First-principles data

formula  space group  theory  result
Sc2Ni2Si  Immm  r²SCAN  states at the Fermi level per eV per atom of its element (Sc 3d) 1.01; states at the Fermi level per eV per atom of its element (Ni 3d) 0.34; states at the Fermi level per eV per atom of its element (Si 3p) 0.33
Y6MoO12  #148  r²SCAN  electron mass (in the ab plane) 17 m_e; electron mass (along c) 4.5 m_e
C17H13AgClN3O4S  #2  r2SCAN+rVV10  mean Bader charge (Ag) 0.62 e; mean Bader charge (C) 0.21 e; mean Bader charge (O) -1.33 e; mean Bader charge (N) -1.36 e; mean Bader charge (H) 0.17 e; mean Bader charge (S) 3.23 e
C3H3NOS2  #14  r2SCAN+rVV10 shifted to the HSE06 gap  onset of direct absorption at 1 per μm 3.54 eV; theoretical onset above band gap 0.12 eV; onset of direct absorption at 10 per μm 3.62 eV; direct absorption at 589 nm 0.00 per μm; efficiency of an ideal solar cell 0.5 μm thick by direct absorption 1.2 %